DFT results

bare (0001)-oriented β-Si3N4 surface, surface Si atom (bonded to 3 N, and to O of the adsorbate; 0.3 Å below the adsorbate-free surface's top heavy atom; Si-N 1.62 to 1.80 Å, Si-adsorbate O 1.71 Å) beside intact adsorbed Mo(CO)6, 0.67 nm⁻² coverage
functional: r2SCAN ΔSCF on r2SCAN+rVV10 geometries
remark: its lab check passed, but had no case like this; the surface is metastable, as it has a lower form; at best metastable, as a reacted form is lower
core-level Si 2p3/2 binding energy (from the vacuum level of the adsorbate-free surface, calibrated to one measured line): 106.76 eV
core-level Si 2p3/2 binding-energy shift (relative to the substrate's own line): -0.05 eV
initial-state part of the Si 2p3/2 shift (relative to the substrate's own line): -0.13 eV
final-state (screening) part of the Si 2p3/2 shift (relative to the substrate's own line): 0.08 eV

adsorbate-free (111) surface of CoSi2 with Si/Co/Si as its top three atomic layers, surface Si atom (bonded to 4 Co and 3 Si, and to Hf of the adsorbate; 1.5 Å below the adsorbate-free surface's top heavy atom) beside reacted HfI4 (split into HfI3 (on Co and Si) and I (on Co and Si)), 0.91 nm⁻² coverage
functional: r2SCAN ΔSCF on r2SCAN+rVV10 geometries
remark: its lab check passed, but had no case like this; other products may be lower
core-level Si 2p3/2 binding energy (from the Fermi level, calibrated to one measured line): 99.31 eV
core-level Si 2p3/2 binding-energy shift (relative to the substrate's own line): -0.08 eV
initial-state part of the Si 2p3/2 shift (relative to the substrate's own line): -0.02 eV
final-state (screening) part of the Si 2p3/2 shift (relative to the substrate's own line): -0.06 eV

clean monoclinic HfO2(-111) slab, Si atom (in C3H9Si; bonded to 3 C, and to O of the surface) of reacted SiMe3F (split into C3H9Si (on O) and F (on Hf)), 0.76 nm⁻² coverage
functional: r2SCAN ΔSCF on r2SCAN+rVV10 geometries
remark: its lab check passed, but had no case like this; other products may be lower
core-level Si 2p3/2 binding energy (from the vacuum level of the adsorbate-free surface, calibrated to one measured line): 106.09 eV

bare (0001) surface of α-Al2O3, Si atom (in C6H16NSi; bonded to 2 H and N, and to 2 O of the surface) of the adsorbed product of the step SiH3* → SiH2* + H* (earlier: SiH3(NiPr2) dissociates at its bond to NiPr2), 0.73 nm⁻² coverage
functional: HSE06 ΔSCF on r2SCAN+rVV10 geometries
remark: its lab check passed, but had no case like this; the product may have lower forms
core-level Si 2p3/2 binding energy (from the vacuum level of the adsorbate-free surface, calibrated to one measured line): 106.29 eV